Simulation summary

According to DD-RSH-CAM with spin-orbit coupling, B$_2$AsP [I$\bar{4}$2d, tetragonal] has a computed band gap of 1.80 eV.
At the r2SCAN+rVV10 level, RbErHgCl$_6$ [P312, trigonal] shows a shear modulus of 5 GPa and a Young's modulus of 14 GPa.
At the Boltzmann equation in PET-MAD, on a structure that the potential relaxed and DFT didn't, with Sb's mass set to 75 level, CuCdSi$_3$Sb$_5$ [P1, triclinic] (temperature: 300, mass of: Sb, mass: 75.0) shows a mean lattice thermal conductivity at 300 K by the Boltzmann equation in a learned potential, with one element's mass changed of 7.84 W/(m K), a lattice thermal conductivity in its best direction at 300 K by the Boltzmann equation in a learned potential, with one element's mass changed of 8.14 W/(m K), a lattice thermal conductivity in its worst direction at 300 K by the Boltzmann equation in a learned potential, with one element's mass changed of 7.41 W/(m K), a ratio of the best direction's lattice thermal conductivity to the worst's at 300 K by the Boltzmann equation in a learned potential, with one element's mass changed of 1.10, a mean lattice thermal conductivity with one isotope of each element at 300 K by the Boltzmann equation in a learned potential, with one element's mass changed of 7.97 W/(m K) and a mean width of the phonons, as a share of their frequency, at 300 K by the Boltzmann equation in a learned potential, with one element's mass changed of 0.76 %.
According to DFT-r2SCAN, NiIrO$_4$ [Cmmm, orthorhombic] has a volume of 10.2 Å³/atom.
According to r2SCAN+rVV10, the (102) surface plane of InGaS$_2$ [Pnma, orthorhombic] has a surface energy of 0.74 J/m2.
At the DFT-r2SCAN level, the (110) surface plane of Sc$_2$FeC$_2$ [I4/mmm, tetragonal] shows a work function of 4.00 eV.
According to DFT-r2SCAN, ScZrN2 [P63/mmc] has a largest atomic moment of 0.20 μB, a magnetisation of 0.00 T, a size of the spin polarisation at Fermi level of 0.00 % and a lead of parallel spins over the best other order of -14 meV per magnetic atom.
At the DFT-r2SCAN level, the (0001) surface plane of KNi$_2$In$_9$ [P6/mmm, hexagonal] (NSP calculation) shows a surface energy of 0.54 J/m2.